Simulation summary

As3P4Sb [No. 1]; PET-MAD-S 1.6+D3(BJ) (machine-learned potential) (remark: doubtful: it relaxed to a cell whose proportions differ from the given one's by over 8%); atomic volume: 23 Å^3/atom
C54 Si2Ti(0 0 1) surface [No. 70], 4.2 Å film; PET-OMat-S (machine-learned potential); γ_surf: 1.6 J/m2